First-principles data

Within DFT-PBEsol, ordered LiBiSe0.5S0.5 (space group Pm, #6) is found to have a mixing energy relative to LiBiS and LiBiSe in the P21/m structure of 0.751 meV/atom.
Li4Bi4SeS3 (space group Cm) was studied in LAK (remark: doubtful: it includes the strain energy of another functional's geometry), where its mixing energy relative to LiBiS and LiBiSe in the P21/m structure equals 0.743 meV/atom.